Simulation summary

nitrogen at the Σ9 (221)[1$\bar{1}$0] symmetric tilt grain boundary in fcc copper, 1 solute atom per 0.77 nm²; r²SCAN (remark: not checked against measurements); surface binding energy of the solute relative to an interstitial site in bulk Cu, negative for binding, at the most stable site on either fracture surface -0.95 eV
InGaZnO$_4$ in the amorphous phase, O atom (bonded to 2 Ga and 1 Zn; 3.77 Å from the defect) at an O vacancy holding one H (charge -1; as H on metal; the missing O was bonded to 1 Ga and 2 Zn; nearest metals Zn at 1.9 Å, Ga at 2.0 Å, Zn at 2.1 Å, Ga at 2.6 Å and Zn at 2.9 Å); r²SCAN (remark: not checked against measurements; a learned potential made the glass; metals trap two of the electrons, and in HSE06 such forms are almost never as stable as charge +1; includes a lasting rearrangement of the glass; without the cell's charged background, about 0.2 eV higher per unit of positive charge; with the core hole its sign may differ); initial-state O 1s binding energy relative to the average for oxygen in the defect-free film -0.12 eV; ΔE$_B$(O 1s, initial state) with respect to the same site in the defect-free cell -0.32 eV
amorphous In-Ga-Zn-O (In:Ga:Zn = 2:1:2), Zn atom (bonded to 4 O; 3.73 Å from the defect) at an O vacancy holding one H (charge -1; as H on metal; the missing O was bonded to 3 In and 1 Ga; nearest metals Ga at 1.6 Å, In at 2.2 Å, In at 2.4 Å, In at 2.5 Å and Ga at 3.4 Å); r²SCAN (remark: such values missed their lab check; a learned potential made the glass; the structure isn't a minimum in HSE06; it may ionize in a larger cell; metals trap two of the electrons, and in HSE06 such forms are almost never as stable as charge +1); C_Q (e²qQ/h) of ⁶⁷Zn 18.3 MHz; η$_Q$ 0.70
gas-phase reaction InCl2Br → InClBr + Cl; a collision-limit estimate on CCSD(T)//PBE0-D3(BJ) (remark: not checked against measurements); upper limit of log10 k∞ (k∞ in s⁻¹) at 200 °C -21.7; upper limit of log10 k∞ (k∞ in s⁻¹) at 300 °C -14.9; upper limit of log10 k∞ (k∞ in s⁻¹) at 400 °C -10.1
Ru(0001) surface with a 1/4 ML p(2×2) oxygen adlayer in hcp hollow sites, C atom (bonded to H, 2 C and Zr; one of 5 alike) of intact adsorbed ZrCp(NMe2)3, θ = 0.99 nm⁻²; RPBE ΔSCF on r2SCAN+rVV10 geometries (remark: its lab check passed, but had no case like this); C 1s core-electron binding energy (CEBE) from E$_F$ on a scale anchored to one measured line 284.59 eV
otherwise H-covered Si(001) with a (2×1) reconstruction, reaction Ge2H6(g) → Ge2H5* + H* (dissociative adsorption; Ge2H5 goes to the Ge atom and H to the Si atom) at the two atoms of one dimer (bare Si and bare Ge), surface cell area 2.36 nm²; transition-state theory on ωB97M-V//r2SCAN+rVV10 (remark: r2SCAN+rVV10 missed its lab check on barriers); common logarithm of the rate constant in s⁻¹ for the adsorbed reactant to cross the barrier at 800 °C 10.4; common logarithm of the rate constant in s⁻¹ for the adsorbed reactant to cross the barrier at 1000 °C 10.7
the aqueous cleavage of the Si-N bond of Si(NH2)3-NHSiH3 (a cluster model of silicon nitride) by OH⁻ with N(CH3)4⁺, 3 further explicit waters, etchant at 1 mol/L, its parts already together, associative path; LC-ωPBE-D3(BJ)/SMD//B3LYP-D4 (remark: this method missed its lab check; the change with temperature is unreliable; ωB97M-V's Si-N barriers are far below those from measured etch rates); per-bond log10 TST rate (rate in s⁻¹) for 1 M preassociated etchant at T = 80 °C 0.2
fluorinated cubic bixbyite Y$_2$O$_3$(111) (bridging F: 3.1 nm⁻²), etch step HCl(g) → Cl (on 3 Y) + H (on 1 O) (HCl splitting its H-Cl bond, starting over Y and O), 1.94 nm² supercell; RPBE//r2SCAN+rVV10 (remark: not checked against measurements); energy change on forming the product from the separated reactants -1.99 eV
SiOCH, modeled as methylated amorphous SiO$_2$ with 2.8 Si-CH$_3$ and 1.4 OH per nm², reaction O-H* + SiH2I2 → O-SiHI2* + H2, 1.45 nm² surface unit cell; rev-vdW-DF2//r2SCAN+rVV10 (remark: r2SCAN+rVV10 missed its lab check on barriers; one patch of a glass that a learned potential made; the slab may have a lower form); activation barrier relative to the adsorbed state 1.51 eV; E$_{TS}$ relative to the separated reactants 0.96 eV
F-precovered Mo(110) (10.7 F per nm²) with adsorbed HCOO, 1.12 nm² surface supercell; RPBE//rev-vdW-DF2 (remark: the same calculation in rev-vdW-DF2 missed its lab check on clean surfaces; the layer rearranges into a higher form than its reference, and a lower one may exist; the layer has a lower arrangement that the search missed); formation energy w.r.t. H$_2$O(g) + CH$_4$(g) + H$_2$(g) 1.30 eV; adsorption energy relative to that on the clean surface (positive = destabilized) 0.32 eV
clean (100)-oriented TiN surface, MoO2Cl2 adsorbed on a full inhibitor layer of butylphosphonic acid (bound by BuPO3H2 → PC4H10O3* + ½ H2; 5.6 per nm²), less one molecule per cell,, lateral cell area 1.78 nm², under 10 Pa of gas; transition-state theory on r2SCAN+rVV10 (remark: not checked against measurements; the adsorbed precursor is ionized, so this holds only at about one per cell; with estimated vibrations); log10 of the equilibrium fractional coverage of the molecular (non-dissociated) precursor state at 400 °C, ignoring its reactions -7.4
Si(nPr)Cl3 adsorbed on hydroxylated monoclinic ZrO2(-111), with 4.5 bridging OH per nm², coverage 0.75 per nm², reacted: split into SiC3H7Cl2 (on O and Zr) and Cl (on Zr), 1 Si-Cl bond opened; r2SCAN+rVV10 (remark: not checked against measurements; other products may be lower); adsorption energy of the reacted state relative to the gas-phase molecule (negative if exothermic) -2.50 eV
4H-SiC(0001), with one H on each top Si atom, C atom (in C6H18HfN3; bonded to 3 H and N; one of 6 alike) of the adsorbed product of the step Si-H* + Hf(NMe2)4 → Si-Hf(NMe2)3* + HNMe2, coverage 1.02 per nm²; r2SCAN+rVV10 (remark: the product may have lower forms); shortest C–H bond length 1.09 Å; maximum bond distance r$_{max}$(C–H) 1.10 Å; C–N bond length 1.45 Å; Δz above the uppermost heavy atom of the adsorbate-free surface 4.3 Å
T-phase (P42/nmc) HfO$_2$ (101) film with 6 layers of metal ions and vacuum on both sides, indexed on a 3.6 × 3.6 × 5.2 Å cell, bare, doped with 1 Zr for Hf per 45 Å² cell, dopants in the outermost cation layer; one-shot HSE06 on r2SCAN+rVV10 orbitals and geometries (remark: the same calculation in r2SCAN+rVV10 missed its lab check; the doped film is only metastable; the doped film is only metastable with the dopants in the middle); segregation energy from the film's middle (negative if favorable) -0.095 eV per Zr
Al(N(CH3)2)Cp adsorbed on Al/Ni-terminated NiAl(110); r2SCAN+rVV10//rev-vdW-DF2 (remark: the same calculation in rev-vdW-DF2 missed its lab check); reaction energy to form it from solid aluminum and gaseous CH$_4$, NH$_3$ and H$_2$ 6.25 eV
zincblende CdTe (F$\bar{4}$3m), T = 300 K, BTE-RTA; PBEsol (partly with r2SCAN force constants) + Boltzmann transport (3- and 4-phonon and isotope scattering); frequency below which phonons carry 10% of the heat 0.27 THz; frequency below which phonons carry 50% of the heat 0.72 THz; frequency below which phonons carry 90% of the heat 1.6 THz
180° DW on (10$\bar{1}$0) in wurtzite-type Al$_{0.500}$Mg$_{0.250}$Ti$_{0.250}$N, IDB* zigzag inversion boundary, a single random decoration of 216 lattice sites; HSE06 on r2SCAN+rVV10 geometries (remark: not checked against measurements); areal energy density of the domain wall 157 mJ/m²; average activation energy per unit wall area for moving a flat domain wall by one step 273 mJ/m²
amorphous In-Ga-Zn-O (In:Ga:Zn = 4:2:3), In atom (bonded to 5 O; to 6 O without the defect; 2.47 Å from the defect) at an O vacancy (charge +2; the missing O was bonded to 2 In, 1 Ga and 1 Zn; nearest metals Ga at 2.0 Å, In at 2.1 Å, In at 2.5 Å, Zn at 2.6 Å and Zn at 3.2 Å); HSE06 on r2SCAN geometries (remark: such values missed their lab check, which had only other elements; a learned potential made the glass); ¹¹⁵In C_Q -141 MHz
β-Mo$_2$N, r²SCAN geometry; LAK + Boltzmann transport with a constant mean free path (remark: the same calculation in r2SCAN missed its lab check; the lattice has imaginary phonons at 295 K in one or more functionals); ordinary low-field Hall coefficient R$_H$ for B ∥ a at 295 K (negative for electrons) -1.34 ×10⁻¹⁰ m³/C; low-field ordinary Hall coeff. (295 K, B ∥ c, n-type negative) -1.53 ×10⁻¹⁰ m³/C; directionally averaged low-field Hall coefficient R$_0$ at T = 295 K -1.40 ×10⁻¹⁰ m³/C
gas-phase dissociative ionization e⁻ + BiMe2 → BiMe⁺ + CH3 + 2 e⁻; r2SCAN-D4//ωB97X-D3(BJ) (remark: not checked against measurements); thermodynamic energy threshold E$_{thr}$ at 0 K 9.21 eV
dissociative attachment of a free electron to MoCl$_4$I (gas phase, products MoCl$_4$⁻ and I); r2SCAN-D4//ωB97X-D3(BJ) (remark: not checked against measurements); thermodynamic energy threshold E$_{thr}$ at 0 K -1.66 eV
tetragonal (P42/nmc) Hf0.75Zr0.25O2 with La on 6.25% of the cation sites and compensating vacancies on 1.56% of the O sites, stress-free, one quasi-random Hf23Zr7La2O63 cell; r2SCAN+rVV10 (remark: the tetragonal cell is distorted, and is tetragonal only on average; the atoms moved further after the cell was relaxed, which leaves some stress); average volume per cation 33.85 Å^3
In-doped wurtzite AlN with In on 33.3% of cation sites, (0001) film, 0% biaxial strain, Al$_{32}$In$_{16}$N$_{48}$ SQS cell, homogeneous polarization switching via the h-BN-like structure; HSE06 on r2SCAN+rVV10 geometries (remark: not checked against measurements); polarization reversal barrier 517.5 meV per formula unit
H-containing amorphous SiOCN (11 at.% H, simulated as Si$_{40}$O$_{40}$N$_{18}$C$_{10}$H$_{14}$), reaction Si-N + H2O → Si-OH + H-N of one molecule with one Si-N bond, one site chosen for a low TS energy: bond length 1.68 Å, Si under attack bound to 3 O and 1 N, departing N bound to 1 H and 2 Si at 118° and 125° from the bond; PBE0-D3(BJ) on r2SCAN+rVV10 geometries (remark: the glass is a bond-switching model; the attacked bond doesn't fully break); calculated Γ-point band gap of the cell at the transition state 6.47 eV; calculated Γ-point band gap of the product supercell 6.50 eV
amorphous In-Ga-Zn-O (In:Ga:Zn = 2:1:1), O atom (bonded to 3 In and 1 Zn; 3.10 Å from the defect) at interstitial H (charge -1; as H on metal; nearest metals Zn at 1.6 Å, In at 1.8 Å, In at 3.2 Å, In at 3.4 Å and Ga at 3.5 Å); r²SCAN (remark: such values missed their lab check; a learned potential made the glass; usually not the lowest form at this charge; includes a lasting rearrangement of the glass); nuclear quadrupole coupling constant C_Q of ¹⁷O 1.84 MHz; η$_Q$ 0.71
gas-phase reaction GaMe2(NHtBu) → GaMe2 + NHtBu; PBE0-D3(BJ) (remark: not checked against measurements); bond dissociation enthalpy (BDE) at 298 K 347.0 kJ/mol; ΔS$_{rxn}$ at 298 K and 1 bar 192 J/(mol K)
isolated neutral Co–Re atom pair, b = 0 trajectory on the lowest electronic state found, as a function of relative translational energy; scalar-relativistic r2SCAN (remark: not checked against measurements); distance of closest approach r$_0$ at E = 300 eV 0.848 Å; distance of closest approach r$_0$ at E = 1000 eV 0.644 Å; distance of closest approach r$_0$ at E = 3000 eV 0.469 Å
polar orthorhombic (Pca21) ZrO2 with Y on 6.25% of the cation sites and compensating vacancies on 1.56% of the O sites, (111) film at -1% biaxial strain, one quasi-random Zr30Y2O63 cell, uniform polarization reversal through the tetragonal structure; PBEsol (remark: not checked against measurements); polarization reversal barrier 31.4 meV per formula unit; energy difference between the reversed and initial states at fixed dopant positions 14.1 meV per formula unit; P$_s$ along c (ΔP/2) 50.4 μC/cm2
gaseous BiBr3, name: bismuth tribromide; ωB97M-V without VV10//ωB97X-D3(BJ); permanent dipole moment 3.30 D
dissociation of TaCl$_5$(CO) into TaCl$_4$(CO) and Cl in the gas phase; B2GP-PLYP-D3(BJ)//ωB97X-D3(BJ) (remark: not checked against measurements); dissociation energy at 0 K 3.59 eV
reaction Ni(dmap)2(g) + 2 SiH3Cl(g) → NiSi(s) + 2 CH3N(CH3)CH2C(CH3)O(g) + SiCl2(g) + 4 H2(g), dmap: 1-dimethylamino-2-propoxide; rev-vdW-DF2 (remark: this method missed its lab check, putting depositions too far uphill); reaction energy from total electronic energies 1.13 eV; ΔG at 200 °C with each gas at 1 bar -2.33 eV; ΔG at 300 °C with each gas at 1 bar -2.94 eV; ΔG at 400 °C with each gas at 1 bar -3.57 eV
amorphous In-Ga-Zn-O (In:Ga:Zn = 1:1:4), H atom (neighbours Ga at 1.53 Å (which has 3 O), In at 2.32 Å (5 O); nearest O at 2.09 and 2.52 Å) at interstitial H (charge -1; as H on metal; nearest metals Ga at 1.5 Å, In at 2.3 Å, Zn at 2.5 Å, Zn at 2.5 Å and Zn at 3.1 Å); HSE06 on r2SCAN geometries (remark: such values missed their lab check, which had only other elements; a learned potential made the glass; usually not the lowest form at this charge; includes a lasting rearrangement of the glass); ²H quadrupole coupling constant C_Q 0.082 MHz; η$_Q$ 0.17